Computed values

| formula | space group | case | functional | remark | ²⁹Si principal hyperfine coupling constant (smallest in magnitude) [MHz] | median-magnitude eigenvalue of A(²⁹Si) [MHz] | largest-magnitude principal value of the ²⁹Si hyperfine tensor [MHz] |
|---|---|---|---|---|---|---|---|
| beta-N₄Si₃ | P6₃/m, hexagonal | Rh_Si center, charge 0, spin 1/2, about Cs symmetry, nucleus: Si with 4 N at 1.71 to 1.72 Å, 3.11 Å from the atom with the most spin | hybrid DFT (HSE06) | the isotropic part lacks core polarization | -8.11 | -8.39 | -13.5 |
| 3C-CSi | - | C_Si-C_Si, 3C polytype, charge +1, spin 1/2, about Cs symmetry, nucleus: Si with 4 C at 1.88 to 1.92 Å, 4.3 Å from the atom with the most spin | hybrid DFT (HSE06) | the isotropic part lacks core polarization | -10.9 | -11.2 | -17.1 |